First-principles data

Compound, Symmetry, Theory, Remark, Result, experiment
rhombohedral Mg8Sc15NbO32, "R-3m, No. 166", PBE0, the magnetic order is undecided, maximum local magnetic moment 0.89 Bohr magnetons; magnetisation μ0M 0.03 T, -
Ca8Ga2Al, C2/m, r2SCAN+rVV10, the magnetic order is undecided, maximum local magnetic moment 0.10 Bohr magnetons; magnetisation μ0M 0.03 T; magnitude of the spin polarisation P at the Fermi energy 53 %, -
L11 PdPt, -, DFT-r2SCAN, the magnetic order is undecided, maximum local magnetic moment 0.25 Bohr magnetons; magnetisation μ0M 0.17 T; magnitude of the spin polarisation P at the Fermi energy 23 %; energy of the lowest non-ferromagnetic order relative to the ferromagnetic state 0.0 meV per magnetic atom, -
Ba2Ni2Si, R-3m, DFT-r2SCAN, -, maximum local magnetic moment 0.08 Bohr magnetons; magnetisation μ0M 0.00 T; magnitude of the spin polarisation P at the Fermi energy 0.00 %, -
orthorhombic RaCoO2, "Cmcm, No. 63", DFT-r2SCAN, the magnetic order is undecided, maximum local magnetic moment 0.90 Bohr magnetons; magnetisation μ0M 0.00 T; energy of the lowest non-ferromagnetic order relative to the ferromagnetic state -1 meV per magnetic atom, -
Ca7CrV8O16, P1, DFT-HSE06, -, maximum local magnetic moment 3.18 Bohr magnetons; magnetisation μ0M 0.00 T, -
cubic La3YCu28O48, "Fm-3, No. 202", r2SCAN+U, the magnetic order is undecided, maximum local magnetic moment 0.85 Bohr magnetons; magnetisation μ0M 0.00 T, -
W3Mn3B4, Amm2, DFT-r2SCAN, -, maximum local magnetic moment 2.48 Bohr magnetons; magnetisation μ0M 0.00 T; magnitude of the spin polarisation P at the Fermi energy 0.00 %; energy of the lowest non-ferromagnetic order relative to the ferromagnetic state -13 meV per magnetic atom, -
Mg2CrIr5B2, P4/mbm, DFT-r2SCAN, -, maximum local magnetic moment 2.46 Bohr magnetons; magnetisation μ0M 0.00 T; magnitude of the spin polarisation P at the Fermi energy 0.00 %; energy of the lowest non-ferromagnetic order relative to the ferromagnetic state -85 meV per magnetic atom, -
orthorhombic MnIrSi, "Pnma, No. 62", DFT-r2SCAN, -, maximum local magnetic moment 3.86 Bohr magnetons; magnetisation μ0M 0.00 T; magnitude of the spin polarisation P at the Fermi energy 0.00 %; energy of the lowest non-ferromagnetic order relative to the ferromagnetic state -25 meV per magnetic atom, "ordered moment 3.8 μB (for Mn, non-collinear cycloidal magnetic structure, neutron scattering)"
triclinic FeHf14ZrO32, "P1, No. 1", r2SCAN0, the magnetic order is undecided, maximum local magnetic moment 3.56 Bohr magnetons; magnetisation μ0M 0.09 T, -
GdLu3O6, Ibca, DFT-r2SCAN, the magnetic order is undecided, maximum local magnetic moment 6.84 Bohr magnetons; magnetisation μ0M 0.57 T; energy of the lowest non-ferromagnetic order relative to the ferromagnetic state 0.0 meV per magnetic atom, -